## rhombohedral Ge3SeS5 [R3, rhombohedral]
r²SCAN+D3(BJ) results
theoretical density: 4.178 g/cm³
mean nearest-neighbor separation: 2.410 angstrom
lattice constant a: 5.951 angstrom
unit cell dimension c: 17.77 angstrom
mean bond length between the Ge site and its 6 nearest neighbours: 2.427 angstrom

## tetragonal Ni4Mn [I4/m, tetragonal]
HSE06 results
calculated energy gap: 0.00 eV

## cinnabar-type HgO
r²SCAN+rVV10 results
bulk modulus: 48 GPa
experimental value: HgO (Pnma): bulk modulus 44 GPa

## Ag2CaGe [Fm-3m]
OFR2 results
calculated energy gap: 0.00 eV